Simulation summary

USb2 (P4/nmm, No. 129), Si(Sb) (5-fold site), site fraction 1/16 | r2SCAN meta-GGA | degree of spin polarisation around EF 0.14 % | net μ_spin per cell 0.651 μ_B | largest single-site spin moment (m_max) 2.091 μ_B
(010)-oriented ordered AgTe0.5SSe0.5 surface (Cmc21, No. 36), slab thickness = 4.2 Å | optB88-vdW | CBM depth below vacuum 4.00 eV
(010)-oriented SrAgVTe3 surface (P21/m, No. 11), slab thickness = 4.2 Å | HSE06 hybrid DFT | magnetization M 0.33 μB per atom
(10-10)-oriented ordered Sn0.5Ge0.5 surface (P63mc, No. 186), 11.2 Å layer with hydrogen surface passivation | HSE12s | calculated band-gap energy 0.99 eV